Calculated properties

When MoO2Br2* → MoO2Br* + Br* on Cl-precovered, Si-terminated Mo3Si(110) (7.4 Cl/nm²) (A = 1.35 nm²) is calculated with harmonic transition-state theory on RPBE//rev-vdW-DF2 (remark: the layer rearranges into a higher form than its reference, and a lower one may exist; the barrier may be far too high, as the top wasn't joined to the reactant; no saddle, as the path falls straight to the products; may be too fast, as any rise to the separated fragments isn't counted), the decadic logarithm of the forward rate coefficient in s⁻¹ at 200 °C is -8.8, the decadic logarithm of the forward rate coefficient in s⁻¹ at 300 °C is -5.3, the decadic logarithm of the forward rate coefficient in s⁻¹ at 400 °C is -2.8 and the log10 of the reactive uptake coefficient at 300 °C, excluding site blocking by the layer is -24.3.
We ran rev-vdW-DF2 on one Ag atom filling a single Si vacancy 5.1 Å beneath the Si/Ti-terminated (0001) facet of Ti5Si3 (remark: this method missed its lab check on pure metals) and found that its Ag_Si defect formation energy with chemical potentials from solid Ag and solid Si is 2.79 eV.
When the reaction O(surface) + Cl2(g) → 2 Cl(surface) + 1/2 O2(g) on La2O3(0001) (hexagonal), starting from the bare surface, with 3.3 O per square nanometre exchanged for 2 Cl apiece (cell area 1.20 nm²) is calculated with r²SCAN+rVV10 (remark: not checked against measurements; a rebuilt layer, which a real surface needn't reach), the integral reaction energy at this coverage, averaged from zero coverage is -2.49 eV.
When Mg 5-mer on clean Si(100) reconstructed p(2×2) with buckled dimers (most stable 3D or vertical isomer) is calculated with r²SCAN+rVV10 (remark: an atom lies within the surface), the shortest Mg-Mg bond length in the cluster is 2.89 Å, the distance to the nearest surface Si atom is 2.57 Å, the cluster net spin magnetic moment from Hirshfeld analysis is 0.5 μB and the cluster/support interaction energy with the isolated cluster kept at its adsorbed geometry (positive for attraction) is 7.94 eV.